First-principles data

* nickel(II) chromate (NiCrO4) in Cmcm: r²SCAN+U highest lattice vibrational frequency 1020 cm⁻¹, maximum ω_LO(Γ) 1020 cm⁻¹, average phonon wavenumber 419 cm⁻¹, Debye temperature from the mean phonon frequency 805 K, largest gap in the phonon spectrum 302 cm⁻¹, vibrational zero-point energy 78.0 meV/atom